{"compound": "B2PSb", "space_group": "R3m", "system": "+1.5% biaxial strain in the (11-20) plane", "method": "r2SCAN50", "calculated bandgap [eV]": 2.81}
{"compound": "CsHS", "space_group": "R3m, No. 160", "method": "r2SCAN+SOC", "calculated bandgap [eV]": 3.61}